Simulation summary

crystal  space group  method  computed band gap [eV]
MgPd3Au3  No. 176  HSE  0.00